Calculated properties

compound & symmetry & case & theory & remark & ¹⁴N nuclear quadrupole coupling constant [MHz] & N↑ − N↓ in the atom's Voronoi cell [electrons] \\
\hline
c-BN & - & C at the B position next to O at the N position, charge +1, spin 1/2, about C3v symmetry, nucleus: N with 1 C at 1.44 Å and 3 B at 1.58 to 1.60 Å, 1.44 Å from the atom with the most spin, mean of 3 alike & r2SCAN on HSE06 geometries & - & 2.53 & 0.014 \\
wurtzite AlN & P63mc & Zn on Al's site next to a vacancy of Al, charge 0, spin 1, about Cs symmetry, nucleus: N with 2 Al at 1.85 Å and 1 Zn at 1.98 Å, 3.51 Å from the atom with the most spin & r2SCAN on HSE06 geometries & the ground state is unsure; may be spin-contaminated & 6.03 & -0.727 \\